DFT results

| Compound | Symmetry | Theory | Result |
|---|---|---|---|
| VCuSi | Pnma | r²SCAN | largest local moment 1.56 Bohr magnetons; μ$_{0M}$ 0.54 T |
| TiCuTeO$_{5}$ | Pmma | r²SCAN+rVV10 | largest local moment 0.60 Bohr magnetons; μ$_{0M}$ 0.00 T; lowest energy among non-FM spin configurations, referenced to FM -2 meV per magnetic atom |
| molybdenum(III) oxide | R-3c | r²SCAN+U | largest local moment 1.70 Bohr magnetons; μ$_{0M}$ 0.00 T; lowest energy among non-FM spin configurations, referenced to FM -203.3 meV per magnetic atom |
| GaMn$_{3}$YGe | P-6m2 | r²SCAN | largest local moment 3.54 Bohr magnetons; μ$_{0M}$ 0.00 T; absolute spin polarisation at the Fermi level 0.00 %; lowest energy among non-FM spin configurations, referenced to FM -31.3 meV per magnetic atom |